Computed values

r2SCAN predicts that hexagonal Sc$_{3}$ZnGa$_{3}$Ge$_{2}$ (P-62m) has a formation energy of -0.6 eV/atom. SevenNet-l3i5 (machine-learned potential) gives hexagonal Cs$_{3}$AgTe (P6$_{3}$/m) a formation energy of -0.7 eV/atom. r²SCAN+D3(BJ)-ATM gives orthorhombic ZnBiI (Cmcm) a formation energy of -0.4 eV/atom. LDA predicts that tetragonal Ti$_{2}$Pd$_{2}$NiCuZn$_{2}$ (P-4m2) (remark: doubtful: it includes the strain energy of another functional's geometry) has a formation energy of -0.4 eV/atom. PET-OMat-S (machine-learned potential) predicts that monoclinic TiCr$_{5}$ (C2/m) has a formation energy of 0.0 eV/atom. LDA gives orthorhombic Ba$_{6}$ZrSe$_{5}$O$_{3}$ (Fmm2) (remark: doubtful: it includes the strain energy of another functional's geometry) a formation energy of -2.3 eV/atom. rSCAN predicts that tetragonal Sr$_{2}$GeTe$_{2}$F$_{2}$ (P-4m2) (remark: doubtful: it includes the strain energy of another functional's geometry) has a formation energy of -2.3 eV/atom. optPBE-vdW gives trigonal TiCr$_{2}$SiC$_{4}$ (P3m1) a formation energy of 0.1 eV/atom.